At the HSE06 hybrid DFT level, a Si DB (SiO2≡Si•) near the SiO2/strained Si0.75Ge0.25(110) interface (Si0.75Ge0.25 lattice-matched to Si) (z = 1.4 Å into amorphous SiO2, with z = 0 at interface 1) (remark: one site in one model; this method missed its lab check) shows a vertical level above valence band of Si0.75Ge0.25 (charge +1 to 0) of 0.98 eV, a relaxation energy after the vertical transition (charge +1 to 0) of 0.63 eV and a mass-weighted displacement ΔQ between the charge states (+1/0) of 3.5 amu^½ Å.